Simulation summary

An N atom (bonded to 1 H at 1.01 Å and 2 Si at 1.67 to 1.72 Å; 5.7 Å from the defect's centre; 1.5 Å into the amorphous Si3N4 from the interface) at an N vacancy (charge 0; spin moment 1 μB; 1.2 Å into the amorphous Si3N4 from the interface) in a stack of Si(111)–Si$_3$N$_4$ interface was studied in PBEsol ΔSCF on HSE06 geometries (remark: atoms' shifts narrowly missed their lab check; one small model of the interface; the mean of any spin-split line), where its N 1s core-level shift relative to the same atom in the defect-free structure equals -0.06 eV. Within r2SCAN ΔSCF, S substituting for N next to a B monovacancy in zinc-blende BN (charge -2, atom: N with 3 B at 1.47 Å, 1.7 Å from the defect) (remark: such values missed their lab check) is found to have a N 1s BE shift vs. pristine crystal of -3.54 eV, a N 1s BE shift due to initial-state effects, relative to the perfect lattice of -3.63 eV and a core-hole screening component of the nitrogen 1s XPS chemical shift vs. the defect-free crystal of 0.09 eV. An N atom (bonded to 4 Ga at 1.94 to 2.08 Å; 3.1 Å from the defect's centre; 6.0 Å into the GaN from the interface at the N face (000-1) of GaN) at an N vacancy (charge -1; 6.0 Å into the GaN from the interface at the N face (000-1) of GaN) in a stack of Si3N4 on the polar faces of GaN was studied in PBEsol ΔSCF on HSE06 geometries (remark: atoms' shifts narrowly missed their lab check; one small model of the interface), where its N 1s CLS vs. the mean BE in the defect-free GaN interior equals -0.43 eV, its initial-state component of the N 1s binding-energy shift, referenced to the average peak position inside the pristine GaN equals -0.28 eV and its ΔE$_B$(N 1s), final-state component, referred to the average line inside the GaN in the defect-free structure equals -0.15 eV. Within PBEsol ΔSCF on r2SCAN+rVV10 geometries, an N atom (bonded to 2 H and C, and to Ir of the surface; donating 2 H bonds to O) of intact adsorbed tBuNH2 on Ir(111)-(2×2)-O (θ = 1/4, fcc sites) (coverage 0.98 per nm²) (remark: not checked against measurements) is found to have a core-level N 1s binding-energy shift (relative to N bonded to 2 H and C in gaseous tBuNH2, after adding the adsorbate-free surface's work function) of 0.48 eV. An N atom (in a molecule with no bond to the surface; bonded to 2 H and C; accepting an H bond from O, donating an H bond to O) of intact adsorbed MeNH2 on α-cristobalite SiO2(101) with 4.9 single silanols per nm² (coverage 0.61 per nm²) was studied in HSE06 ΔSCF on r2SCAN+rVV10 geometries (remark: not checked against measurements), where its core-level N 1s binding-energy shift (relative to N bonded to 2 H and C in gaseous MeNH2) equals 0.48 eV. Within r2SCAN ΔSCF on r2SCAN+rVV10 geometries, an N atom (in C11H24N3Zr; bonded to 2 C and Zr; N-C 1.45 Å, N-Zr 2.06 Å) of reacted ZrCp(NMe2)3 (turned into C11H24N3Zr (with H from the slab, on O)) on β-Si$_3$N$_4$ (0001) with surface densities of 6.0 nm⁻² for OH and 6.0 nm⁻² for NH (coverage 0.67 per nm²) (remark: not checked against measurements; the surface is metastable, as it has a lower form; other products may be lower) is found to have a ΔE$_B$ N 1s relative to ZrCp(NMe2)3 in the gas phase, N with 2 C and Zr neighbours, averaged over 3 atoms of 0.03 eV, an initial-state part of the N 1s shift (relative to N bonded to 2 C and Zr in gaseous ZrCp(NMe2)3, a mean over 3 such atoms) of 0.95 eV and a final-state (screening) part of the N 1s shift (relative to N bonded to 2 C and Zr in gaseous ZrCp(NMe2)3, a mean over 3 such atoms) of -0.92 eV. An N atom (bonded to 4 Ga at 1.93 to 1.97 Å; 3.2 Å from the defect's centre; 6.2 Å into the GaN from the interface at the N face (000-1) of GaN) at an N vacancy (charge +1; 6.2 Å into the GaN from the interface at the N face (000-1) of GaN) in a stack of pseudomorphic Al$_{0.25}$Ga$_{0.75}$N/GaN(0001) was studied in HSE06 ΔSCF (remark: atoms' shifts narrowly missed their lab check; one small model of the interface; the alloy is an ordered stand-in), where its N 1s core-level shift relative to the same atom in the defect-free structure equals 0.41 eV. F substituting for O next to N substituting for O in cubic Sc$_2$O$_3$ (charge 0, atom: N with 4 Sc at 2.03 to 2.10 Å, part of the defect) was studied in r2SCAN ΔSCF (remark: such values missed their lab check), where its N 1s XPS chemical shift vs. N on the O site (q = -1) equals 0.35 eV, its initial-state term of ΔE$_B$(N 1s) (reference: N on the O site, defect charge -1) equals 0.34 eV and its core-hole screening contribution to the N 1s binding-energy shift with respect to substitutional N_O with charge -1 equals 0.01 eV. An N atom (bonded to H, C and Si; one of 2 alike) of intact adsorbed SiH2(NHtBu)2 on Ru(0001), with a full layer of H in fcc hollows (coverage 0.63 per nm²) was studied in PBEsol ΔSCF on r2SCAN+rVV10 geometries (remark: not checked against measurements; at best metastable, as a reacted form is lower), where its core-level N 1s binding-energy shift (relative to N bonded to H, C and Si in gaseous SiH2(NHtBu)2, after adding the adsorbate-free surface's work function) equals -0.71 eV. Within HSE06 ΔSCF on r2SCAN+rVV10 geometries, an N atom (bonded to 2 C and Hf, and to Ti of the surface) of intact adsorbed HfCp(NMe2)3 on TiO$_2$(001) (anatase, hydroxylated, terminal OH at 4.7 nm⁻²) (coverage 0.78 per nm²) (remark: not checked against measurements; the real surface's full reconstruction is left out; at best metastable, as a reacted form is lower) is found to have a N 1s CLS referenced to N bonded to 2 C and Hf in free CpHf(NMe2)3, average of 3 like atoms of 1.06 eV. Cu substituting for Ga next to N substituting for As in zinc-blende GaAs (space group F-43m) (charge -2, atom: N with 3 Ga at 1.99 Å and 1 Cu at 2.10 Å, part of the defect) was studied in PBEsol ΔSCF on r2SCAN geometries (remark: such values missed their lab check; one k-point can split like atoms by about 0.3 eV), where its N 1s XPS chemical shift vs. N on the As site (q = 0) equals -0.82 eV. An N atom (in C2H6N; bonded to 2 C, and to 2 Ni of the surface) of the adsorbed product of the step Ti(NMe2)4 → Ti(NMe2)3* + NMe2* on bare Ni(111) (coverage 1.20 per nm²) was studied in RPBE ΔSCF on r2SCAN+rVV10 geometries (remark: not checked against measurements; the product may have lower forms), where its N 1s binding energy shift with respect to N bound to 2 C and one Ti in gas-phase TDMAT (work function of the adsorbate-free surface added) equals 0.30 eV. Within r2SCAN ΔSCF on r2SCAN+rVV10 geometries, an N atom (bonded to 2 C and Hf; one of 2 alike) of intact adsorbed HfCp(NMe2)3 on HfO$_2$(-111) (monoclinic, fluorinated, F coverage 18.3 nm⁻²) (coverage 0.76 per nm²) (remark: not checked against measurements; the surface is metastable, as it has a lower form; a bond of the surface opens) is found to have a N 1s CLS referenced to N bonded to 2 C and Hf in free CpHf(NMe2)3, average of 3 like atoms of 1.31 eV, an initial-state effect on the N 1s CLBE shift, referenced to N bonded to 2 C and Hf in HfCp(NMe2)3 vapor, mean over 3 such atoms of 2.12 eV and a final-state (screening) part of the N 1s shift relative to N bonded to 2 C and Hf in gaseous HfCp(NMe2)3, a mean over 3 such atoms of -0.81 eV. An N atom (in C8H24N4Ta; bonded to 2 C and Ta; N-C 1.44 to 1.45 Å, N-Ta 2.03 Å) of reacted Ta(NMe2)5 (split into C8H24N4Ta (on Si and Ti) and C2H6N (on Ti)) on pristine (001) facet of C54-type TiSi$_2$ (coverage 0.64 per nm²) was studied in r2SCAN ΔSCF on r2SCAN+rVV10 geometries (remark: not checked against measurements; the thin slab distorts; the surface is metastable, as it has a lower form; other products may be lower), where its core-level N 1s binding-energy shift (relative to N bonded to 2 C and Ta in gaseous Ta(NMe2)5, a mean over 5 such atoms, after adding the adsorbate-free surface's work function) equals -1.06 eV, its initial-state part of the N 1s shift (relative to N bonded to 2 C and Ta in gaseous Ta(NMe2)5, a mean over 5 such atoms, after adding the adsorbate-free surface's work function) equals 0.74 eV and its final-state (screening) part of the N 1s shift (relative to N bonded to 2 C and Ta in gaseous Ta(NMe2)5, a mean over 5 such atoms, after adding the adsorbate-free surface's work function) equals -1.80 eV. An N atom (bonded to N and O) of intact adsorbed N2O on bare AlN(10-10) (coverage 1.08 per nm²) was studied in PBEsol ΔSCF on r2SCAN+rVV10 geometries (remark: not checked against measurements; less sure, as electrons probably drifted into a level that the hole pulls down), where its core-level N 1s binding-energy shift (relative to N bonded to N and O in gaseous N2O) equals -6.83 eV. Within all-electron r2SCAN ΔSCF on r2SCAN+rVV10 geometries, an N atom (bonded to H and 2 C) of gaseous imidazole (isolated molecule) is found to have a N 1s binding energy shift relative to N bonded to 3 H in gas-phase NH$_3$ of 1.22 eV.